Compound & System & Theory & Remark & Modification-induced shift of the top electron barrier height relative to the unmodified interface [eV] \\
\hline
Ru/o-Hf₀.₅Zr₀.₅O₂/Ru stack in short circuit ((111)-oriented Pca2_1 film, (0001)-oriented metal) & 6 cation planes thick, ordered alloy, hcp Ru strained to the oxide's in-plane lattice, abrupt single-domain model, P relative to fluorite (cubic), top Ru electrode with its interface plane replaced by Ta, P away from the top interface & LDA on r²SCAN+rVV10 geometries & not checked against measurements; an electrode reconstructed & -0.51 \\